Ga₃Sr₃Ge₂SbO₁₄ (P321, no. 150) (-1.5% biaxial strain in the (0001) plane) was studied in DFT-PBEsol, where its lowest q = 0 optical phonon frequency ν_opt (minus sign if imaginary) equals 39.05 cm-1, its average high-frequency dielectric constant equals 3.561, its direction-averaged n(0) equals 1.887 and its optical birefringence (extraordinary minus ordinary) equals 0.046.
NiAs-type aluminum arsenide (P6₃/mmc, no. 194) (+2.4% biaxial strain in the (0001) plane) was studied in DFT (LDA), where its lowest q = 0 optical phonon frequency ν_opt (minus sign if imaginary) equals 159.1 cm-1.
Within DFT-PBEsol, barium chromium oxide (Ba₂CrO₄) (I4/mmm, no. 139) (on the lattice of Ba2MoO4) is found to have a lowest q = 0 optical phonon frequency ν_opt (minus sign if imaginary) of -76.71 cm-1.
indium gallium nitride (In₂GaN₃) (P3̄m1, no. 164) (-1.5% uniaxial strain along [0001]) was studied in DFT-PBEsol, where its lowest q = 0 optical phonon frequency ν_opt (minus sign if imaginary) equals 109.0 cm-1, its average lattice thermal conductivity at 300 K equals 4.113 W/m·K, its in-plane (⊥ c) lattice thermal conductivity at 300 K equals 3.938 W/m·K, its c-axis κ_lat at 300 K equals 4.461 W/m·K and its κ_l,avg (300 K, no isotope scattering) equals 4.117 W/m·K.
Within r2SCAN+D3(BJ)-ATM, potassium copper oxide (KCuO) (Cmcm, no. 63) is found to have a lowest q = 0 optical phonon frequency ν_opt (minus sign if imaginary) of 51.40 cm-1, an average high-frequency dielectric constant of 3.678 and a direction-averaged n(0) of 1.918.
Mg₂ScNi₃ intermetallic (P4/mmm, no. 123) was studied in SG4, where its lowest q = 0 optical phonon frequency ν_opt (minus sign if imaginary) equals 112.6 cm-1.
Within DFT-r2SCAN, lanthanum molybdenum oxide (La₆MoO₁₂) (R3̄, no. 148) (at 4 GPa) is found to have a lowest q = 0 optical phonon frequency ν_opt (minus sign if imaginary) of 87.51 cm-1, an average high-frequency dielectric constant of 4.628, a direction-averaged n(0) of 2.151 and an optical birefringence (extraordinary minus ordinary) of -0.071.
Within vdW-DF3-opt1, TlSiS₃ (P3̄1m, no. 162) (+1.5% biaxial strain in the (0001) plane) is found to have a lowest q = 0 optical phonon frequency ν_opt (minus sign if imaginary) of 24.73 cm-1.
Within PET-OMat-S (machine-learned potential), Zr₅NbAu₂ intermetallic (P4̄m2, no. 115) is found to have a lowest q = 0 optical phonon frequency ν_opt (minus sign if imaginary) of 81.49 cm-1.
Zr2VRh (P4/mmm) (on the lattice of Ta2VRh) was studied in DFT-PBEsol, where its lowest q = 0 optical phonon frequency ν_opt (minus sign if imaginary) equals 138.8 cm-1.
potassium indium oxide (KInO₂) (P6₃/mmc, no. 194) was studied in DFT-PBEsol, where its lowest q = 0 optical phonon frequency ν_opt (minus sign if imaginary) equals 52.68 cm-1, its average high-frequency dielectric constant equals 3.966, its direction-averaged n(0) equals 1.992 and its optical birefringence (extraordinary minus ordinary) equals -0.186.
Within PET-OMat-S (machine-learned potential), ZrTa₂Rh₉ intermetallic (P3̄m1, no. 164) (-2% uniaxial strain along [11-20]) is found to have a lowest q = 0 optical phonon frequency ν_opt (minus sign if imaginary) of 94.99 cm-1.
Within MACE-MPA-0 (machine-learned potential), cesium zinc fluoride (Cs₂ZnF₅) (P4/mmm, no. 123) (+1% biaxial strain in the (001) plane) is found to have a lowest q = 0 optical phonon frequency ν_opt (minus sign if imaginary) of -61.53 cm-1.
Within r2SCAN+D3(BJ), BaCu2S2 (I41/amd) (-3% biaxial strain in the (001) plane) is found to have a lowest q = 0 optical phonon frequency ν_opt (minus sign if imaginary) of 22.69 cm-1, an average high-frequency dielectric constant of 5.716 and a direction-averaged n(0) of 2.391.
Within DFT-HSE06, BaCu₂Al intermetallic (R3̄m, no. 166) (+2.25% uniaxial strain along [0001], other dimensions held) is found to have a lowest q = 0 optical phonon frequency ν_opt (minus sign if imaginary) of 49.35 cm-1.
YTiCu₂ intermetallic (P4/mmm, no. 123) was studied in PET-OMat-S (machine-learned potential), where its lowest q = 0 optical phonon frequency ν_opt (minus sign if imaginary) equals 99.74 cm-1.